Computed values

r2SCAN+rVV10 run on Hf2TcPd (Fm-3m), (111) surface finished: vacuum work function = 3.80 eV
r2SCAN run on (210) CaPtZn surface (Pnma) finished: vacuum work function = 3.29 eV
r2SCAN run on (10-11) SrAl2Si2 surface (P-3m1) finished: vacuum work function = 3.46 eV
PBE run on (111) cubic LuH2 surface finished: vacuum work function = 3.00 eV
r2SCAN+rVV10 run on (001) SrRuP surface (P4/nmm) finished: vacuum work function = 3.12 eV
r2SCAN run on (001) RbIr2Ge2 surface (I4/mmm) finished: vacuum work function = 1.47 eV
r2SCAN run on (100) LaPtSi3 surface (I4mm) finished: vacuum work function = 3.88 eV
r2SCAN run on (110) A15 Mo3Si surface finished: vacuum work function = 4.59 eV
PBE run on La2Fe (P42/mnm), (101) surface, no spin finished: vacuum work function = 2.60 eV
r2SCAN+rVV10 run on (101) CuAl2-type Mo2B surface finished: vacuum work function = 4.13 eV
r2SCAN run on BaCuSi (P213), (210) surface finished: vacuum work function = 2.96 eV
r2SCAN+rVV10 run on (110) Heusler YPd2Pb surface (Fm-3m) finished: vacuum work function = 3.62 eV
r2SCAN+rVV10 run on (0001) Ta2N2Se surface (P-3m1) finished: vacuum work function = 4.83 eV
r2SCAN run on (001) LaIrZnGeSb surface (P4/nmm) finished: vacuum work function = 4.23 eV
PBE run on (100) Ca2IrIn surface (Fm-3m) finished: vacuum work function = 3.21 eV
r2SCAN+rVV10 run on (101) NiTi2S4 surface (C2/m) finished: vacuum work function = 4.79 eV
r2SCAN run on (110) NaLaPd2 surface (Fm-3m) finished: vacuum work function = 2.82 eV
r2SCAN+rVV10 run on ThGeSe (P21/m), (001) surface finished: vacuum work function = 4.29 eV
r2SCAN+rVV10 run on (101) Ba2As surface (I4/mmm) finished: vacuum work function = 2.46 eV
r2SCAN+rVV10 run on (001) ScZr2Po4Te2 surface (C2/m) finished: vacuum work function = 5.23 eV
r2SCAN+rVV10 run on (001) BiTh3O5 surface (P4/nmm) finished: vacuum work function = 5.17 eV
r2SCAN run on (0001) V6Au4Al2C3 surface (R-3m) finished: vacuum work function = 4.89 eV
r2SCAN+rVV10 run on (101) D022-TiGa3 surface finished: vacuum work function = 4.57 eV
PBE run on ThAs (Pm-3m), (210) surface finished: vacuum work function = 3.11 eV
r2SCAN run on AcPdP (P-6m2), (0001) surface finished: vacuum work function = 2.33 eV
r2SCAN+rVV10 run on (111) BaGe2 surface (P6/mmm) finished: vacuum work function = 3.31 eV
r2SCAN run on (311) Zr2ReOs surface (Fm-3m) finished: vacuum work function = 3.50 eV
PBE run on (110) LaPtGe surface (I41md) finished: vacuum work function = 3.56 eV
PBE run on C14 Laves phase ScTc2 (P63/mmc), (0001) surface finished: vacuum work function = 3.00 eV
r2SCAN run on (110) Ac2MgNi2 surface (P4/mbm), treated as non-magnetic finished: vacuum work function = 2.90 eV
PBE run on PtGe2 (Pnnm), (101) surface finished: vacuum work function = 4.46 eV
r2SCAN run on Zr2Ga (I4/mcm), (101) surface finished: vacuum work function = 3.59 eV